* Ca<sub>3</sub>Ag<sub>3</sub>PAs<sub>2</sub> (P-6): MACE-MPA-0 (machine-learned potential) G<sub>Hill</sub> 36.38 GPa, Young's modulus (Voigt–Reuss–Hill average) 91.32 GPa, elastic modulus C<sub>11</sub> 110.5 GPa, elastic modulus C<sub>12</sub> 36.83 GPa, elastic modulus C<sub>13</sub> 38.98 GPa, elastic modulus C<sub>33</sub> 108.8 GPa
* In4PO4I (C2/m): MACE-MPA-0 (machine-learned potential) G<sub>Hill</sub> 21.59 GPa, Young's modulus (Voigt–Reuss–Hill average) 58.36 GPa, ν<sub>VRH</sub> 0.352, polycrystalline longitudinal elastic wave velocity v<sub>l</sub> 4.043 km s⁻¹, transverse sound velocity v<sub>t</sub> of the polycrystalline aggregate 1.933 km s⁻¹, Θ<sub>D</sub> (elastic) 240.1 K
* TiSiC<sub>2</sub> (P6<sub>3</sub>mc): PET-MAD-S 1.6 (machine-learned potential) G<sub>Hill</sub> 93.25 GPa, Young's modulus (Voigt–Reuss–Hill average) 239.1 GPa, elastic modulus C<sub>11</sub> 339.7 GPa, elastic modulus C<sub>12</sub> 111.9 GPa, elastic modulus C<sub>13</sub> 119.3 GPa, elastic modulus C<sub>33</sub> 271.9 GPa
* GaBSb<sub>2</sub> (P3m1): PET-OMAD-S (machine-learned potential) G<sub>Hill</sub> 35.35 GPa, Young's modulus (Voigt–Reuss–Hill average) 90.36 GPa, elastic modulus C<sub>11</sub> 112.2 GPa, elastic modulus C<sub>12</sub> 42.64 GPa, elastic modulus C<sub>13</sub> 33.83 GPa, elastic modulus C<sub>33</sub> 172.9 GPa
* ordered W<sub>0.5</sub>Mo<sub>0.5</sub>Al<sub>5</sub> (P312): PET-OMat-S (machine-learned potential) G<sub>Hill</sub> 100.8 GPa, Young's modulus (Voigt–Reuss–Hill average) 244.8 GPa, elastic modulus C<sub>11</sub> 258.7 GPa, elastic modulus C<sub>12</sub> 73.81 GPa, elastic modulus C<sub>13</sub> 81.67 GPa, elastic modulus C<sub>33</sub> 296.7 GPa
* fcc elemental silver: EAM (force field) G<sub>Hill</sub> 29.83 GPa, Young's modulus (Voigt–Reuss–Hill average) 81.68 GPa, elastic modulus C<sub>11</sub> 124.7 GPa, elastic modulus C<sub>12</sub> 93.77 GPa, elastic modulus C<sub>44</sub> 46.22 GPa, ν<sub>VRH</sub> 0.369 [expt.: shear modulus 28 GPa (fcc), Young's modulus 78 GPa (approximate), C11 120 GPa (fcc, single crystal, 298 K), C12 89.7 GPa (single crystal, 293 K, isothermal), C44 45.4 GPa (fcc, single crystal, 298 K, adiabatic), Poisson's ratio 0.37 (fcc, annealed)]
* ordered Sc<sub>0.8</sub>Al<sub>0.2</sub>N (C2/m): PET-MAD-S 1.6 (machine-learned potential) G<sub>Hill</sub> 164.4 GPa, Young's modulus (Voigt–Reuss–Hill average) 389.4 GPa, ν<sub>VRH</sub> 0.184, polycrystalline longitudinal elastic wave velocity v<sub>l</sub> 9.944 km s⁻¹, transverse sound velocity v<sub>t</sub> of the polycrystalline aggregate 6.186 km s⁻¹, Θ<sub>D</sub> (elastic) 921.1 K
* ordered InP<sub>0.5</sub>As<sub>0.5</sub> (Pm): SevenNet-l3i5 (machine-learned potential) G<sub>Hill</sub> 26.83 GPa, Young's modulus (Voigt–Reuss–Hill average) 68.68 GPa, ν<sub>VRH</sub> 0.280, Vickers hardness (empirical model) 4.051 GPa, polycrystalline longitudinal elastic wave velocity v<sub>l</sub> 4.203 km s⁻¹, transverse sound velocity v<sub>t</sub> of the polycrystalline aggregate 2.323 km s⁻¹
* LuVHg (Fmm2): MACE-MPA-0 (machine-learned potential) G<sub>Hill</sub> 28.94 GPa, Young's modulus (Voigt–Reuss–Hill average) 73.74 GPa, ν<sub>VRH</sub> 0.274, polycrystalline longitudinal elastic wave velocity v<sub>l</sub> 2.878 km s⁻¹, transverse sound velocity v<sub>t</sub> of the polycrystalline aggregate 1.606 km s⁻¹, Θ<sub>D</sub> (elastic) 192.8 K
* HfCoNiSi<sub>2</sub> (hafnium cobalt nickel silicide) (I-4m2): PET-OMat-S (machine-learned potential) G<sub>Hill</sub> 81.69 GPa, Young's modulus (Voigt–Reuss–Hill average) 212.7 GPa, elastic modulus C<sub>11</sub> 253.1 GPa, elastic modulus C<sub>12</sub> 125.1 GPa, elastic modulus C<sub>13</sub> 145.9 GPa, elastic modulus C<sub>33</sub> 276.3 GPa
* HfTi<sub>2</sub>IrSi<sub>4</sub> (hafnium titanium iridium silicide) (Pm): MACE-MPA-0 (machine-learned potential) G<sub>Hill</sub> 55.04 GPa, Young's modulus (Voigt–Reuss–Hill average) 145.3 GPa
* HfCrCSi (R3m): PET-OMat-S (machine-learned potential) G<sub>Hill</sub> 50.68 GPa, Young's modulus (Voigt–Reuss–Hill average) 137.6 GPa, elastic modulus C<sub>11</sub> 236.0 GPa, elastic modulus C<sub>12</sub> 108.8 GPa, elastic modulus C<sub>13</sub> 123.2 GPa, elastic modulus C<sub>33</sub> 274.4 GPa
* rock-salt LaP (Fm-3m): PET-OMat-S (machine-learned potential) G<sub>Hill</sub> 40.35 GPa, Young's modulus (Voigt–Reuss–Hill average) 101.3 GPa, elastic modulus C<sub>11</sub> 154.9 GPa, elastic modulus C<sub>12</sub> 26.32 GPa, elastic modulus C<sub>44</sub> 29.27 GPa
* TiNbN<sub>2</sub> (titanium niobium nitride) (Pmm2): MACE-MPA-0 (machine-learned potential) G<sub>Hill</sub> 143.3 GPa, Young's modulus (Voigt–Reuss–Hill average) 375.6 GPa, ν<sub>VRH</sub> 0.311, polycrystalline longitudinal elastic wave velocity v<sub>l</sub> 8.788 km s⁻¹, transverse sound velocity v<sub>t</sub> of the polycrystalline aggregate 4.605 km s⁻¹, Θ<sub>D</sub> (elastic) 703.2 K
* CsCl-type MgLu: CHGNet 0.3.0 (machine-learned potential) G<sub>Hill</sub> 8.23 GPa, Young's modulus (Voigt–Reuss–Hill average) 23.50 GPa, elastic modulus C<sub>11</sub> 55.63 GPa, elastic modulus C<sub>12</sub> 54.12 GPa, elastic modulus C<sub>44</sub> 23.91 GPa, ν<sub>VRH</sub> 0.428
* cubic perovskite caesium cadmium chloride: PW91 G<sub>Hill</sub> 14.25 GPa, Young's modulus (Voigt–Reuss–Hill average) 36.97 GPa, elastic modulus C<sub>11</sub> 53.77 GPa, elastic modulus C<sub>12</sub> 18.76 GPa, elastic modulus C<sub>44</sub> 12.41 GPa
* Pb2HfNbO6 (R3m): SevenNet-l3i5 (machine-learned potential) G<sub>Hill</sub> 51.45 GPa, Young's modulus (Voigt–Reuss–Hill average) 136.5 GPa, E − E(P4/mmm) 6.43 meV/atom
* Cd<sub>6</sub>S<sub>3</sub>SeTe<sub>2</sub> (P3m1): PET-OMat-S (machine-learned potential) G<sub>Hill</sub> 10.75 GPa, Young's modulus (Voigt–Reuss–Hill average) 29.81 GPa, elastic modulus C<sub>11</sub> 62.91 GPa, elastic modulus C<sub>12</sub> 36.67 GPa, elastic modulus C<sub>13</sub> 30.72 GPa, elastic modulus C<sub>33</sub> 73.08 GPa
* HfSiC<sub>2</sub> (P6<sub>3</sub>mc): PET-OMAD-S (machine-learned potential) G<sub>Hill</sub> 56.21 GPa, Young's modulus (Voigt–Reuss–Hill average) 151.4 GPa, elastic modulus C<sub>11</sub> 270.9 GPa, elastic modulus C<sub>12</sub> 107.4 GPa, elastic modulus C<sub>13</sub> 103.0 GPa, elastic modulus C<sub>33</sub> 320.1 GPa
* Zr3Ge3Si6N16 (P1): PET-OMat-S+D3(BJ) (machine-learned potential) G<sub>Hill</sub> 71.42 GPa, Young's modulus (Voigt–Reuss–Hill average) 185.7 GPa, ν<sub>VRH</sub> 0.300, polycrystalline longitudinal elastic wave velocity v<sub>l</sub> 7.677 km s⁻¹, transverse sound velocity v<sub>t</sub> of the polycrystalline aggregate 4.105 km s⁻¹, Θ<sub>D</sub> (elastic) 590.2 K
* TiO<sub>2</sub> (titania) (P3<sub>2</sub>21): GFN1-xTB (tight binding) G<sub>Hill</sub> 11.75 GPa, Young's modulus (Voigt–Reuss–Hill average) 33.04 GPa, E − E(C2/c) 43.61 meV/atom, ν<sub>VRH</sub> 0.406, polycrystalline longitudinal elastic wave velocity v<sub>l</sub> 5.346 km s⁻¹ [expt.: TiO2 (phase not stated): longitudinal speed of sound 9.26 km/s (298 K); TiO2 (rutile, P42/mnm): shear modulus 112.04 GPa (single crystal, 298 K, Hill average from single-crystal constants, ultrasonic pulse), Poisson's ratio 0.27 (ceramic, fully dense); TiO2 (tetragonal): Young's modulus 283 GPa]
* CoZnOSe (P3m1): CHGNet 0.3.0 (machine-learned potential) G<sub>Hill</sub> 16.48 GPa, Young's modulus (Voigt–Reuss–Hill average) 45.59 GPa, elastic modulus C<sub>11</sub> 86.29 GPa, elastic modulus C<sub>12</sub> 59.33 GPa, elastic modulus C<sub>13</sub> 50.50 GPa, elastic modulus C<sub>33</sub> 91.55 GPa
* ordered Si<sub>0.5</sub>Ge<sub>0.5</sub> (P-3m1): DFT-PBE G<sub>Hill</sub> 53.91 GPa, Young's modulus (Voigt–Reuss–Hill average) 130.1 GPa, elastic modulus C<sub>11</sub> 154.5 GPa, elastic modulus C<sub>12</sub> 40.32 GPa, elastic modulus C<sub>13</sub> 25.02 GPa, elastic modulus C<sub>33</sub> 175.1 GPa
* ordered InSe<sub>0.5</sub>S<sub>0.5</sub> (R3m): PBE+D3(BJ) G<sub>Hill</sub> 15.66 GPa, Young's modulus (Voigt–Reuss–Hill average) 39.64 GPa, elastic modulus C<sub>11</sub> 69.55 GPa, elastic modulus C<sub>12</sub> 22.42 GPa, elastic modulus C<sub>13</sub> 13.04 GPa
* NaLaBiI (sodium lanthanum bismuth iodide) (P4/mmm): DFT (LDA) (remark: doubtful) G<sub>Hill</sub> 17.58 GPa, Young's modulus (Voigt–Reuss–Hill average) 45.76 GPa, elastic modulus C<sub>11</sub> 61.99 GPa, elastic modulus C<sub>12</sub> 48.75 GPa, elastic modulus C<sub>13</sub> 11.22 GPa, elastic modulus C<sub>33</sub> 81.15 GPa
* TaTiN2 (P-6): MACE-MPA-0 (machine-learned potential) G<sub>Hill</sub> 109.8 GPa, Young's modulus (Voigt–Reuss–Hill average) 290.5 GPa, elastic modulus C<sub>11</sub> 416.7 GPa, elastic modulus C<sub>12</sub> 225.2 GPa, elastic modulus C<sub>13</sub> 164.0 GPa, elastic modulus C<sub>33</sub> 521.5 GPa
* SmNi2Si3 (P6/mmm, no. 191): PET-OMat-S (machine-learned potential) G<sub>Hill</sub> 68.16 GPa, Young's modulus (Voigt–Reuss–Hill average) 174.2 GPa, elastic modulus C<sub>11</sub> 217.7 GPa, elastic modulus C<sub>12</sub> 101.6 GPa, elastic modulus C<sub>13</sub> 60.14 GPa, elastic modulus C<sub>33</sub> 296.8 GPa
* Ba<sub>3</sub>SnHf<sub>2</sub>O<sub>9</sub> (barium tin hafnium oxide) (P4/mmm): MACE-MPA-0 (machine-learned potential) G<sub>Hill</sub> 91.58 GPa, Young's modulus (Voigt–Reuss–Hill average) 228.1 GPa, elastic modulus C<sub>11</sub> 280.3 GPa, elastic modulus C<sub>12</sub> 83.37 GPa, elastic modulus C<sub>13</sub> 84.37 GPa, elastic modulus C<sub>33</sub> 279.4 GPa
* ordered Sn<sub>0.5</sub>Si<sub>0.5</sub>C (P3m1): PET-OMAD-S (machine-learned potential) G<sub>Hill</sub> 108.3 GPa, Young's modulus (Voigt–Reuss–Hill average) 266.1 GPa, elastic modulus C<sub>11</sub> 314.8 GPa, elastic modulus C<sub>12</sub> 93.62 GPa, elastic modulus C<sub>13</sub> 65.66 GPa, elastic modulus C<sub>33</sub> 390.5 GPa
* WSiC<sub>2</sub> (P3m1): SevenNet-0 (machine-learned potential) G<sub>Hill</sub> 32.22 GPa, Young's modulus (Voigt–Reuss–Hill average) 92.35 GPa, elastic modulus C<sub>11</sub> 301.1 GPa, elastic modulus C<sub>12</sub> 155.6 GPa, elastic modulus C<sub>13</sub> 198.5 GPa, elastic modulus C<sub>33</sub> 405.6 GPa
* ordered ZnS<sub>0.5</sub>Se<sub>0.5</sub> (R3m): DFT (LDA) G<sub>Hill</sub> 33.78 GPa, Young's modulus (Voigt–Reuss–Hill average) 88.59 GPa, elastic modulus C<sub>11</sub> 131.3 GPa, elastic modulus C<sub>12</sub> 55.18 GPa, elastic modulus C<sub>13</sub> 47.33 GPa
* AlGaN2 (P4/mmm): SevenNet-l3i5 (machine-learned potential) G<sub>Hill</sub> 122.0 GPa, Young's modulus (Voigt–Reuss–Hill average) 314.2 GPa, elastic modulus C<sub>11</sub> 485.6 GPa, elastic modulus C<sub>12</sub> 58.98 GPa, elastic modulus C<sub>13</sub> 205.6 GPa, elastic modulus C<sub>33</sub> 311.9 GPa